Q: What does r²SCAN ΔSCF give for an oxygen divacancy (V_{O}–V_{O}) in cubic yttrium sesquioxide [Ia-3] (charge 0, atom: Y with 4 O at 2.26 to 2.29 Å, 2.3 Å from the defect) (remark: such values missed their lab check, which had only other elements)?
A: The core-level Y 3d binding-energy shift (relative to the same site in the perfect crystal) is -0.81 eV, the core-level Y 3d binding-energy shift (relative to the mean over Y's sites in the perfect crystal) is -0.84 eV, the initial-state part of the Y 3d shift (relative to the same site in the perfect crystal) is 0.00 eV and the final-state (screening) part of the Y 3d shift (relative to the same site in the perfect crystal) is -0.81 eV.